Simulation summary

Compound & System & Functional & Remark & ¹¹⁵In hyperfine tensor average (A$_{xx}$ + A$_{yy}$ + A$_{zz}$)/3 [MHz] & Smallest-magnitude principal value of the ¹¹⁵In hyperfine tensor [MHz] & A$_{mid}$(¹¹⁵In) (hyperfine principal value of intermediate magnitude) [MHz] & ¹¹⁵In A-tensor principal value (largest by absolute value) [MHz] \\
\hline
underdense amorphous InGaZnO$_{4}$ of density 5.53 g/cm³ & In atom (neighbours O at 2.12, 2.15 and 2.17 Å; H at 1.78 Å; nearest metal Ga at 3.34 Å; 1.78 Å from the defect) at an O vacancy holding one H (charge 0; as H on metal; the missing O was bonded to 4 In; nearest metals In at 2.1 Å, In at 2.2 Å, In at 2.6 Å, In at 2.7 Å and Ga at 3.6 Å) & LAK on r2SCAN geometries & not checked against measurements; a learned potential made the glass; the isotropic part lacks core polarization; this form is never the stable one in HSE06 & 635 & 566 & 567 & 773 \\